r²SCAN+rVV10 predicts that ordered IrGa0.5Al0.5 [Fm-3m] has a bulk modulus of 258 GPa.
r2SCAN predicts that Ti3TaS6 [R-3] has a bulk modulus of 92 GPa.
r²SCAN+U predicts that Ba2CuTeO6 [Cmc21] has a bulk modulus of 94 GPa.
r²SCAN+rVV10 gives AgBiOS [P4/nmm] a bulk modulus of 92 GPa.
r2SCAN predicts that LaSnSbO6 [P312] has a bulk modulus of 140 GPa.
r2SCAN predicts that YCo3O6 [C2/m] has a bulk modulus of 171 GPa.
r2SCAN gives V5O4S [P63/mmc] a bulk modulus of 167 GPa.
r²SCAN+D4 gives Pt3Te2 [C2/m] a bulk modulus of 56 GPa.
r²SCAN+U predicts that Zn2Ni3O8 [C2/m] has a bulk modulus of 172 GPa.
r2SCAN gives Ni4SiB [P2_1/m] a bulk modulus of 228 GPa.
r2SCAN gives CaSc3O4 [R-3m] a bulk modulus of 172 GPa.
r2SCAN predicts that Co3NiB4 [Pm] has a bulk modulus of 312 GPa.
r²SCAN+U gives NiV(PO4)2 [P2_1/m] a bulk modulus of 73 GPa.
r2SCAN predicts that Ag2CrF6 [P321] has a bulk modulus of 57 GPa.
r2SCAN gives AgRuO4 [I4_1/a] a bulk modulus of 61 GPa.
r2SCAN predicts that Zr8Al4C11 [R-3m] has a bulk modulus of 212 GPa.